Simulation summary

4H-carborundum, substitutional vanadium on the silicon site paired with substitutional germanium on the silicon site, 4H polytype, charge 0, spin 1/2, on the hexagonal site of Si and the quasi-cubic site of Si, about Cs symmetry, nucleus: Si with 4 C at 1.86 to 1.89 Å, 3.09 Å from the atom with the most spin, mean of 2 alike by r²SCAN on HSE06 geometries -> Voronoi spin population of the atom 0.009 electrons
theta-aluminium oxide (C2/m), substitutional fluorine on the oxygen site paired with substitutional fluorine on the oxygen site (F_O–F_O), charge +1, spin 1/2, on the O site with 3 Al at a mean 1.83 Å and the O site with 3 Al at a mean 1.79 Å, about C1 symmetry, nucleus: F with 3 Al at 1.84 to 1.98 Å, part of the defect, 1.9 Å from the atom with the most spin by HSE06 hybrid DFT (remark: this charge is never the stable one) -> Voronoi spin population of the atom 0.108 electrons, s contribution to the site's PAW-sphere spin magnetisation 0.016 electrons, net p-electron spin within the atom's projector augmented-wave sphere 0.045 electrons